First-principles data

## non-crystalline Si₂N₂O, reaction Si-O + H2 → Si-H + H-O of one molecule with one Si-O bond, at one 1.63 Å bond picked for a low transition state, with the attacked Si bonded to 3 O and 1 N, and the leaving O to 2 Si at an angle of 120° to the bond
PBE0-D3(BJ) on r2SCAN+rVV10 geometries results
remark: a learned potential made the glass
theoretical gap of the cell at Γ (before the molecule comes): 5.91 eV
theoretical gap of the cell at Γ (with the molecule beside it, before it reacts): 5.95 eV

## FSG (SiOF) with 7 at.% F (modeled as Si₃₆F₈O₆₈), reaction Si-F + H2 → Si-H + HF of one molecule with one Si-F bond, at one 1.59 Å bond picked as typical, with the attacked Si bonded to 1 F and 3 O, and the leaving F to 1 Si
PBE0-D3(BJ) on r2SCAN+rVV10 geometries results
remark: the glass is a bond-switching model
theoretical gap of the cell at Γ (before the molecule comes): 8.47 eV
theoretical gap of the cell at Γ (with the molecule beside it, before it reacts): 8.52 eV
theoretical gap of the cell at Γ (at the transition state): 8.40 eV
theoretical gap of the cell at Γ (in the product): 8.42 eV

## non-crystalline Al₂O₃, reaction Al-O + HCl → Al-Cl + H-O of one molecule with one Al-O bond, at one 1.76 Å bond picked for a low product, with the attacked Al bonded to 4 O, and the leaving O to 3 Al at angles of 97° and 128° to the bond
PBE0-D3(BJ) on r2SCAN+rVV10 geometries results
remark: a learned potential made the glass; the molecule splits at another bond first; the attacked bond doesn't fully break
theoretical gap of the cell at Γ (in the product): 6.28 eV

## hydrogenated amorphous silicon carbonitride (SiCN:H) with 39% H (modelled as Si36N22C28H54), reaction Si-CH3 + HCl → Si-Cl + CH4 of one molecule with one Si-CH3 bond, at one 1.86 Å bond picked as typical, with the attacked Si bonded to 2 N and 2 C, and the leaving C to 3 H and 1 Si at angles of 110°, 110° and 113° to the bond
PBE0-D3(BJ) on r2SCAN+rVV10 geometries results
remark: the glass is a bond-switching model; the highest of 2 saddles; a higher saddle may lie on the way
theoretical gap of the cell at Γ (at the transition state): 5.56 eV

## borophosphosilicate glass (Si₂₈B₆P₄O₇₅, B:P:Si = 3:2:14), reaction P-O + HF → P-F + H-O of one molecule with one P-O bond, at one 1.57 Å bond picked for a low transition state and for a low product, with the attacked P bonded to 4 O, and the leaving O to 1 P and 1 Si at an angle of 151° to the bond
PBE0-D3(BJ) on r2SCAN+rVV10 geometries results
remark: the glass is a bond-switching model; the highest of 2 saddles; the H passes by way of another atom; a higher saddle may lie on the way
theoretical gap of the cell at Γ (at the transition state): 7.50 eV

## non-crystalline TiO₂, reaction Ti-O + H2 → Ti-H + H-O of one molecule with one Ti-O bond, at one 1.92 Å bond picked as typical, with the attacked Ti bonded to 6 O, and the leaving O to 3 Ti at angles of 97° and 155° to the bond
PBE0-D3(BJ) on r2SCAN+rVV10 geometries results
remark: a learned potential made the glass; reducing the cations instead may be far more favourable; the attacked bond doesn't fully break
theoretical gap of the cell at Γ (at the transition state): 4.24 eV
theoretical gap of the cell at Γ (in the product): 3.77 eV

## hydrogenated amorphous silicon carbide (SiC:H) with 42% H (modelled as Si40C44H60), reaction Si-H + H2 → Si-H + H2 of one molecule with one Si-H bond, at one 1.48 Å bond picked as typical, with the attacked Si bonded to H at 1.48, C at 1.84, C at 1.88 and C at 1.95 Å, and the leaving H to 1 Si
r2SCAN+rVV10 results
remark: the glass is a bond-switching model
theoretical gap of the cell at Γ (before the molecule comes): 3.16 eV
theoretical gap of the cell at Γ (with the molecule beside it, before it reacts): 3.14 eV
theoretical gap of the cell at Γ (at the transition state): 2.97 eV
theoretical gap of the cell at Γ (in the product): 3.15 eV

## non-crystalline ZrSiO₄, reaction Si-O + H2O → Si-OH + H-O of one molecule with one Si-O bond, at one 1.64 Å bond picked as typical, with the attacked Si bonded to 4 O, and the leaving O to 1 Si and 2 Zr at angles of 113° and 132° to the bond
PBE0-D3(BJ) on r2SCAN+rVV10 geometries results
remark: a learned potential made the glass; the highest of 3 saddles; the H passes by way of another atom; a higher saddle may lie on the way
theoretical gap of the cell at Γ (at the transition state): 6.31 eV